First-principles data

Ga5 Na3 S6 (space group C2/m) was studied in r²SCAN, where its density equals 3.35 g/cm³ and its cohesive energy equals 3.43 eV/atom.
Within r²SCAN, Rh4 Tc1 (space group R-3m) is found to have a density of 12.26 g/cm³, an energy above competing phases of 74 meV/atom, a cohesive energy of 5.65 eV/atom and a states at Fermi level of 1.11 per eV per atom.
Mg2 O8 Pt3 (space group R-3m) was studied in r²SCAN, where its density equals 8.23 g/cm³ and its cohesive energy equals 4.54 eV/atom.
Fe1 Ni2 O6 Sb1 (space group R-3) was studied in r2SCAN+U, where its density equals 5.98 g/cm³ and its energy above competing phases equals 73 meV/atom.
potassium hexafluoroiodate (space group R-3) was studied in vdW-DF3-opt2, where its density equals 3.75 g/cm³ and its energy above competing phases equals -12 meV/atom.
RbCu4Se3 (space group Cmcm) was studied in r2SCAN+rVV10, where its density equals 5.71 g/cm³, its cohesive energy equals 3.62 eV/atom and its states at Fermi level equals 0.414 per eV per atom.
C4 Ca1 Hg1 (space group P6/mmm) was studied in r²SCAN, where its density equals 5.56 g/cm³, its energy above competing phases equals 17 meV/atom, its cohesive energy equals 5.68 eV/atom and its states at Fermi level equals 0.21 per eV per atom.
HgF2·H2O (space group Cm) was studied in r2SCAN+rVV10, where its density equals 6.34 g/cm³, its energy above competing phases equals 63 meV/atom and its cohesive energy equals 2.98 eV/atom.
Within r²SCAN, palladium hydride (space group P63/mmc) is found to have a density of 10.37 g/cm³, an energy above competing phases of 71 meV/atom, a cohesive energy of 3.26 eV/atom and a states at Fermi level of 0.25 per eV per atom. Experiment gives PdH (Fm-3m) a cohesive energy of 3.29 eV per atom.
Ca1 Co4 Li1 Si4 (space group P4/mmm) was studied in r²SCAN, where its density equals 4.65 g/cm³, its energy above competing phases equals 90 meV/atom, its cohesive energy equals 4.52 eV/atom and its states at Fermi level equals 0.42 per eV per atom.
Within r²SCAN, In3 Th1 (space group Pm-3m) is found to have a density of 9.08 g/cm³, an energy above competing phases of -116 meV/atom, a cohesive energy of 3.74 eV/atom and a states at Fermi level of 0.57 per eV per atom. Experiment gives it a density of 9.25 g/cm³ (L12, 298 K, X-ray powder diffraction).
Br2 Te2 Th1 (space group P-1) was studied in r2SCAN+D4, where its density equals 5.78 g/cm³.
Within r2SCAN+rVV10, As9 Ir4 La1 Sn3 (space group R3) is found to have a density of 9.61 g/cm³, an energy above competing phases of 1 meV/atom and a cohesive energy of 4.88 eV/atom.
Within r2SCAN+rVV10, ThBiAs (space group I4/mmm) is found to have a density of 10.22 g/cm³, a cohesive energy of 5.02 eV/atom and a states at Fermi level of 0.189 per eV per atom.
Within r²SCAN, HoPd5Ge3 (space group Amm2) is found to have a density of 10.29 g/cm³, an energy above competing phases of 70 meV/atom and a states at Fermi level of 0.45 per eV per atom.
Within r²SCAN, Ca11 O18 S1 Si4 (space group I4/mmm) is found to have a density of 3.02 g/cm³, an energy above competing phases of 21 meV/atom and a cohesive energy of 6.06 eV/atom. As measured, Ca11 O18 S1 Si4 (jasmundite, I-4m2) has a density of 3.03 g/cm³.